Simulation summary

Σ39 (111) twist grain boundary in diamond-cubic Si
functional: HSE06
remark: from thin grains and few k-points, so it can be tenths of an eV off
computed band gap: 1.37 eV
highest occupied level relative to the bulk valence band maximum: -0.10 eV
lowest empty level relative to the bulk conduction band minimum: 0.14 eV